Calculated properties

Calculations on Ta8Ti [I4/mmm, #139] with GGA-PBEsol yield a density of states within about 0.2 eV of the Fermi level of 1.474 states/eV per atom.
With rVV10, we obtain for Fe2SSe [P4mm, #99] (remark: doubtful) a density of states within about 0.4 eV of the Fermi level of 0.778 states/eV per atom.
With r²SCAN, we obtain for a neutral Nb-on-Rh antisite in Cu4RhNb [F-43m, #216] (24-atom cell, from the pure elements) a defect formation energy of 1.6 eV.
Calculations on Ag2PtY(100) [I4/mmm, #139] (4.0 Å film) with N12 yield a density of states within about 0.2 eV of the Fermi level of 0.662 states/eV per atom.
Calculations on an In atom occupying a Ge lattice site (site 4 of 8) in SnGe8C [Cm, #8] (1 in 24) with GGA-PBEsol yield a density of states within about 0.4 eV of the Fermi level of 0.172 states/eV per atom.
With r2SCAN+SOC, we obtain for β-Ta2N(11-20) (10.5 Å film) (remark: doubtful: it includes the strain energy of another functional's geometry) a surface energy of 3.4 J/m2.
Calculations on Mg2CaS3(010) [Immm, #71] (5.4 Å film) with GGA-PBEsol yield an ionization energy of 5.4 eV.
Calculations on the (11-20) surface of ZrTa3Al2C2 [P3m1] (7.8 Å film) with GGA-PBEsol yield a surface energy of 2.8 J/m2.
Calculations on a neutral vacant Si site (site 7 of 9) in Ge7Si9 [Cm, #8] (48-atom cell, Ge-rich) with PET-OMat-S (machine-learned potential) yield a defect formation energy of 3.5 eV.
Calculations on a Ti atom occupying a Nb lattice site in CuRuNb [I4mm, #107] (1 in 9) with rev-vdW-DF2 yield a density of states within about 0.4 eV of the Fermi level of 0.650 states/eV per atom.
Calculations on skutterudite Fe4EuSb12 with GGA-PBEsol (remark: not the ground state) yield a largest spin moment on one atom of 6.762 μB.
Calculations on the (100) surface of In3Sn [I4/mmm] (7.0 Å film) with HSE06 yield a calculated band gap of 0.0 eV.
With r²SCAN, we obtain for Co substituting for Ni in NiP2 [Pnnm] (1 in 8) a density of states within about 0.4 eV of the Fermi level of 0.176 states/eV per atom.
Calculations on Ir2SrAs2 [I4/mmm, #139] with GGA-PBEsol yield a density of states within about 0.2 eV of the Fermi level of 0.409 states/eV per atom, a shear modulus (Hill average) of 23.97 GPa, a Young's modulus (Hill average) of 66.62 GPa, an elastic constant C11 of 205.8 GPa, an elastic constant C12 of 96.99 GPa and an elastic constant C13 of 63.98 GPa.
Calculations on Nb3GeC [Cmcm] with MS-B86bl yield a volume of 15 Å³/atom.
Calculations on Al4Cr(101) [I4/m, #87] (12.1 Å film) with LDA (remark: doubtful) yield a work function of 4.4 eV.
With GGA-PBEsol, we obtain for a film with its surfaces parallel to the (100) planes of Al2Cu4Ag (about 8 Å thick (on the ordered crystal's own axes)) a work function of 4.2 eV.
Calculations on Mg4IrPdIn2 [P-6m2] with HSE06 yield a calculated band gap of 0.0 eV.
With HSE06, we obtain for U2SbN2(101) [I4/mmm, #139] (3.6 Å film) a net moment of 0.6 μB/atom.
Calculations on a neutral Sn vacancy (site 2 of 2) in TiSn2PtSe8 [P3m1] (36-atom cell) with r2SCAN+rVV10 (remark: doubtful: the moment doesn't fit the electron count, so bands are partly filled on this k-mesh) yield a calculated gap between filled and empty levels of 0.000 eV.
Calculations on Pb4S3Se(001) [P21/m, #11] (11.9 Å film) with N12-SX yield an ionization energy of 4.7 eV.
Calculations on a neutral vacant Te site (site 4 of 7) in Zn6CdTe7 [R3m, #160] (42-atom cell) with BLYP+D3 yield a calculated widest gap near the Fermi level of 1.040 eV and a calculated gap between filled and empty levels of 1.040 eV.
With SCAN+rVV10, we obtain for RhSr2 [Fm-3m, #225] a calculated band gap of 0.0 eV.
Calculations on BiCaBS4 [C2/m, #12] with HSE06+D3 yield a calculated band gap of 2.7 eV.
Calculations on a Sb atom occupying a Se lattice site (next to 3 Cu and 1 Ta) in NbTaCu6Se8 [I-4m2, #119] (1 in 16) with BEEF-vdW (remark: doubtful) yield a net spin moment of the cell of 0.200 μB and a largest spin moment on one atom of 0.022 μB.
With r2SCAN+rVV10, we obtain for Co substituting for Ni (site 1 of 3) in MnFe5Ni6 [P4/mmm] (8.33% Co) a density of states within about 0.4 eV of the Fermi level of 0.672 states/eV per atom, a spin polarisation near the Fermi level of -58.57 %, a net spin moment of the cell of 45.62 μB and a largest spin moment on one atom of 3.665 μB.
With GGA-PBEsol, we obtain for Ni3Rh [Pm-3m, #221] a net moment of 0.6 μB/atom.
With r²SCAN, we obtain for AgAuF6 [R-3, #148] a calculated widest gap near the Fermi level of 0.659 eV and a calculated gap between filled and empty levels of 0.659 eV.
With PET-OMAD-S (machine-learned potential), we obtain for a Mo atom occupying a Nb lattice site in Nb2Ta6CN3 [P2/m, #10] (1 in 4) a substitution energy of 0.8 eV.
With HSE06, we obtain for a film with its surfaces parallel to the (11-20) planes of NiCaSi2 (about 8 Å thick (on the ordered crystal's own axes), with La for the outermost Ca) a density of states within about 0.2 eV of the Fermi level of 0.314 states/eV per atom.
With HSE06, we obtain for a Hf atom occupying an Y lattice site in tetragonal YC2 [I4/mmm, #139] (1 in 8) a density of states within about 0.4 eV of the Fermi level of 0.216 states/eV per atom.
Calculations on CoBaS2O8 [C2/m, #12] with PET-OMat-S (machine-learned potential) yield a bulk modulus of 52 GPa.